| Compound | Symmetry | Case | Functional | Remark | ⁷³Ge hyperfine principal value A1 (ordered by increasing magnitude) [MHz] | Intermediate-magnitude principal value of the ⁷³Ge hyperfine tensor [MHz] | Germanium-73 hyperfine interaction along the principal axis of strongest coupling [MHz] |
|---|---|---|---|---|---|---|---|
| rutile GeO2 | P42/mnm | Hg on Ge's site, charge 0, spin 1, about D2h symmetry, nucleus: Ge with 6 O at 1.84 to 1.91 Å, 3.49 Å from the atom with the most spin, mean of 4 alike | HSE06 | the isotropic part lacks core polarization | 0.94 | 1.46 | 1.48 |
| wurtzite AlN | P63mc | Ge on Al's site next to a vacancy of N, charge +1, spin 1/2, about Cs symmetry, nucleus: Ge with 3 N at 1.93 Å, part of the defect and with the most spin | HSE06 | the isotropic part lacks core polarization | -404 | -405 | -433 |